Calculated properties

We ran MACE-MPA-0 (machine-learned potential) on MgGaVS3Se (space group Cm, No. 8) and found that its Hill-averaged shear modulus GH is 13.71 GPa, its VRH Young's modulus is 35.43 GPa, its maximum phonon frequency at Γ (simulation cell) is 369.2 cm^-1, its Hill-averaged Poisson ratio is 0.292, its polycrystalline longitudinal sound velocity is 3.808 km/s and its vt (polycrystal) is 2.064 km/s.
We ran MEAM (force field) on Fe3CoNi3 (space group R3m, No. 160) and found that its Hill-averaged shear modulus GH is 69.39 GPa, its VRH Young's modulus is 185.6 GPa, its C11 is 309.0 GPa, its C12 is 141.0 GPa, its C13 is 125.7 GPa and its C33 is 309.6 GPa.
We ran PET-OMat-S (machine-learned potential) on Co8Ni2Pt (space group C2/m, No. 12) and found that its Hill-averaged shear modulus GH is 89.47 GPa, its VRH Young's modulus is 226.3 GPa, its maximum phonon frequency at Γ (simulation cell) is 250.4 cm^-1, its energy of mixing ΔE_mix (reference states: Co8Ni3 and Co8Pt3, both in space group C2/m) is 4.910 meV per atom, its Hill-averaged Poisson ratio is 0.265 and its polycrystalline longitudinal sound velocity is 5.174 km/s.
When YTa3N6 (space group P21/m, No. 11) is calculated with MACE-MPA-0 (machine-learned potential), the Hill-averaged shear modulus GH is 107.0 GPa, the VRH Young's modulus is 278.6 GPa and the Hill-averaged Poisson ratio is 0.301.
When NiGeP3 (space group Cc, No. 9) is calculated with PET-OMat-S (machine-learned potential), the Hill-averaged shear modulus GH is 53.59 GPa, the VRH Young's modulus is 135.8 GPa, the Hill-averaged Poisson ratio is 0.267, the polycrystalline longitudinal sound velocity is 6.077 km/s, the vt (polycrystal) is 3.424 km/s and the θD^el is 447.3 K.
When In2GaPAs2 (space group Pm, No. 6) is calculated with PET-OMat-S (machine-learned potential), the Hill-averaged shear modulus GH is 29.75 GPa, the VRH Young's modulus is 75.39 GPa, the maximum phonon frequency at Γ (simulation cell) is 310.9 cm^-1, the energy of mixing ΔE_mix (reference states: In3PAs2 and Ga3PAs2, both in space group Pm) is 17.54 meV per atom, the Hill-averaged Poisson ratio is 0.267 and the Vickers hardness (empirical model) is 4.492 GPa.
When TaNb3Ru2 (space group Amm2, No. 38) is calculated with DFT-r2SCAN, the Hill-averaged shear modulus GH is 67.35 GPa, the VRH Young's modulus is 184.2 GPa, the energy of mixing ΔE_mix (reference states: Ta2Ru and Nb2Ru, both in space group I4/mmm) is -1.347 meV per atom, the Hill-averaged Poisson ratio is 0.367, the polycrystalline longitudinal sound velocity is 5.386 km/s and the vt (polycrystal) is 2.465 km/s.
We ran MACE-MPA-0+D3(BJ) (machine-learned potential) on Hg3InGa2Te3I3 (space group P31m, No. 157) and found that its Hill-averaged shear modulus GH is 12.31 GPa, its VRH Young's modulus is 31.54 GPa, its maximum phonon frequency at Γ (simulation cell) is 231.4 cm^-1, its energy of mixing ΔE_mix (reference states: HgGaTeI and HgInTeI, both in space group P3m1) is -0.143 meV per atom and its Hill-averaged Poisson ratio is 0.281.
We ran PET-OMat-S (machine-learned potential) on VSnO4 (space group I41md) and found that its Hill-averaged shear modulus GH is 90.26 GPa, its VRH Young's modulus is 234.8 GPa, its C11 is 400.3 GPa, its C12 is 20.49 GPa, its C13 is 143.4 GPa and its C33 is 366.7 GPa.
We ran PET-OMat-S (machine-learned potential) on V3AgS6 (space group R-3, No. 148) and found that its Hill-averaged shear modulus GH is 18.26 GPa, its VRH Young's modulus is 48.26 GPa, its C11 is 113.5 GPa, its C12 is 9.34 GPa, its C13 is 31.30 GPa and its C33 is 51.29 GPa.
We ran EAM (force field) on W4Pt4Ag3Au (space group I4mm, No. 107) and found that its Hill-averaged shear modulus GH is 31.16 GPa, its VRH Young's modulus is 86.82 GPa, its maximum phonon frequency at Γ (simulation cell) is 172.2 cm^-1, its energy of mixing ΔE_mix (reference states: WPtAg and WPtAu, both in space group P4/nmm) is -2.851 meV per atom, its Hill-averaged Poisson ratio is 0.393 and its polycrystalline longitudinal sound velocity is 3.206 km/s.
When Al2AsSb (space group I-42d, No. 122) is calculated with DFT-PBEsol, the Hill-averaged shear modulus GH is 33.62 GPa, the VRH Young's modulus is 85.44 GPa, the C11 is 93.04 GPa and the C12 is 46.60 GPa.